First-principles data

Calculations on a near-interface As dangling-bond trap with Al, Ga and In back bonds (one of each) for Al2O3 on As-terminated In0.5Ga0.5As(001) (1.0 Å into the In0.5Ga0.5As from interface 2, the lower As-terminated (001) face of In0.5Ga0.5As against Al2O3, total charge 0, reaction: As-H + H2O → As-OH + H2) with RPBE (remark: one path at one site in one model; an end point may not be fully relaxed; the path dips below its start; not checked against measurements) yield an energy of the initial state relative to the neutral passivated site alone and H2O in the gas of 0.68 eV. With r2SCAN+rVV10, we obtain for a Si dangling bond (backed by three O) near the interface of SiO2 on Si0.75Ge0.25(001) strained to Si (3.6 Å into the amorphous SiO2 from interface 2, total charge 0, reaction: Si-F + H2O → Si-OH + HF) (remark: one path at one site in one model; not checked against measurements) an energy of the initial state relative to the neutral passivated site alone and H2O in the gas of -0.44 eV and an energy of the transition state relative to the neutral passivated site alone and H2O in the gas of 0.82 eV.